{"formula": "AbA CaC AbA CaC AbA-stacked 5-layer WS2", "case": "stacking written from the bottom layer up, anion sites capitalized", "xc": "optB86b-vdW", "remark": "not checked against measurements; this method probably binds layers somewhat too strongly", "interlayer binding energy per interface [meV Å⁻²]": 25.10}
{"formula": "adsorbate-free Mo(110)", "case": "band of the in-plane vibration of H bonded to three Mo (mixed with the up-and-down vibration of H bonded to three Mo; 4 modes per cell) at the reacting site after the step H2 → H* + H* (H2 dissociates at a bond to H), slab model with a cell area of 1.1 nm²", "xc": "rev-vdW-DF2", "remark": "not checked against measurements; the product may have lower forms", "infrared band strength per cell for out-of-plane polarisation [km/mol]": 0.8}